Calculated properties

- interstitial H near the interface of Al2O3 on In0.5Ga0.5As(110), 8.0 Å into the In0.5Ga0.5As from interface 2, the lower (110) face of In0.5Ga0.5As against Al2O3, bonded to 1 As at charge +1, bonded to 1 Ga at charge -1: DFT-HSE06 (remark: one site in one model; a metastable level; its depth differs with its charge; this method missed its lab check) Fermi level position above the In0.5Ga0.5As VBM where the stable charge state changes between 0 and -1 0.25 eV, CTL (0/-1) depth below the In0.5Ga0.5As CBM 0.27 eV, Fermi level above the amorphous Al2O3 VBM at which charge states 0 and -1 have equal formation energy 3.61 eV, (0/-1) charge transition level below the CBM of amorphous Al2O3 1.83 eV
- In on P's site near the interface of pseudomorphic In0.5Ga0.5As on InP(001), 5.2 Å into the InP from interface 1, at a site bonded to 4 In: HISS (remark: one site in one model; one charge is only metastable; the same calculation in HSE06 missed its lab check) Fermi level position above the In0.5Ga0.5As VBM where the stable charge state changes between -1 and -2 1.02 eV